According to hybrid DFT (HSE06), MgCd4Te5 [R3m] has a calculated energy band gap of 1.7 eV. At the HISS+SOC level, Sc2IrAg [P4/mmm] shows a calculated energy band gap of 0.0 eV. At the r2SCANh level, FrScTe2 [P63/mmc] shows a calculated energy band gap of 1.7 eV. According to HSE12s, Hf4Nb4ZnIn [Cmmm] has a calculated energy band gap of 0.0 eV. According to hybrid DFT (HSE06), titanium monoboride [Pnma] has a calculated energy band gap of 0.0 eV. As measured, it has a band gap of 0 eV (a metal, no gap). According to DFT (r2SCAN), MgPbP2O8 [C2/m] has a calculated energy band gap of 1.7 eV. At the DFT-PBEsol level, Cd3S2Se [Cmc21] shows a calculated energy band gap of 0.9 eV. According to hybrid DFT (HSE06), Sr2AuAs [R-3m] (lattice parameters set to Sr2AuP values) has a calculated energy band gap of 0.7 eV.